| Compound | System | Functional | Remark | Result |
|---|---|---|---|---|
| a-HfO2 with a surface OH coverage of 6.7 per nm² | reaction MoCl5 → MoCl4* + Cl* at a full inhibitor layer of aniline (bound by aniline + OH* → C6H6N* + H2O; 4.2 per nm²), in-plane cell area 1.19 nm², pressure of the gas 10 Pa | transition-state theory on r2SCAN+rVV10 | not checked against measurements; an unconfirmed saddle; one patch of a glass that a learned potential made; the adsorbed precursor is ionized, so this holds only at about one per cell; with estimated vibrations | log10(A / s⁻¹) for the reaction from the adsorbed state at 400 °C 10.7; log10 k_fwd (k_fwd in s⁻¹, adsorbed reactant) at 400 °C -2.0 |
| a-Si3N4 with 4.3 NH2/nm² and 4.3 NH/nm² | reaction [C5HF6O2]* + HfCl4 → Cl* + [C5HF6O2]HfCl3 at a full inhibitor layer of hexafluoroacetylacetone (enol) (bound by Hhfac + NH2* → C5HO2F6* + NH3; 1.7 per nm²), less one molecule per cell,, in-plane cell area 1.16 nm², pressure of the gas 10 Pa | transition-state theory on r2SCAN+rVV10 | not checked against measurements; from a constrained structure, not a true saddle; its edge-sharing tetrahedra may be unusually reactive; one patch of a glass that a learned potential made; other bonds change too; the slab has a lower form; with estimated vibrations | log10(A / s⁻¹) for the reaction from the adsorbed state at 250 °C 13.1; log10 k_fwd (k_fwd in s⁻¹, adsorbed reactant) at 250 °C -7.6 |